Computed values

Co5Ni2Ga [Amm2] by r2SCAN => g(EF) 0.84 per eV per atom
C8H10Br3Cu2NO2 [P-1] by r2SCAN+rVV10 shifted to the HSE06 gap => RI (long-wavelength limit) 1.89, ion-clamped dielectric constant 3.56, refractive index n (λ = 589 nm) 1.92, long-wavelength Δn 0.185, double refraction for 589 nm light 0.205, threshold energy for direct absorption of 1 per micrometer 1.40 eV
ZrFe6Ge4 [R-3m] by r2SCAN => largest on-site spin moment (sphere-integrated) 2.72 μ_B, energy by which the best altermagnetic configuration is favored over the best non-altermagnetic one -305 meV per magnetic atom
CaBi2S4 [R-3m] by r2SCAN with spin–orbit coupling => valence-band spin splitting Δv 0.00 meV, valence-band spin-splitting coefficient α 0.00 eV Å, spin splitting ΔCB 0.00 meV, linear spin-splitting coefficient of the conduction band 0.00 eV Å
NbNi4Ru [F-43m] by r2SCAN => Bader volume averaged over Nb sites 12.7 Å3, Bader volume averaged over Ni sites 10.8 Å3, Bader volume averaged over Ru sites 16.1 Å3
RuRh4 [I4/m] by r2SCAN => ε″ (interband, 0.5 eV) 181, ε″ (interband, 0.75 eV) 90, ε″ (interband, 1 eV) 66, ε″ (interband, 1.25 eV) 62, ε″ (interband, 1.5 eV) 55, ε″ (interband, 2 eV) 35
PbTa2V2O11 [R-3m] by r2SCAN => conduction-band effective mass parallel to the ab plane 1.1 m₀, electron effective mass me* along the c direction 3.4 m₀
EuRu2As2 [I4/mmm] by r2SCAN => average interband dielectric loss factor ε″ over the 800–2500 nm band 21
scandium selenite [P63/m] by r2SCAN => electron effective mass 1.30 m₀
Tl2PbBeCl6 [R3] by r2SCAN+rVV10 => m* of holes parallel to the (001) plane 5.6 m₀, hole mass parallel to the c-axis 3.2 m₀
RbY3F10 [P63mc] by r2SCAN => electron effective mass 1.20 m₀
Rb2UI2Cl4 [I4/mmm] by r2SCAN+U shifted to the HSE06 gap => ordinary index no at 589 nm (E ⊥ c) 1.76, index of refraction along c at a wavelength of 589 nm 1.81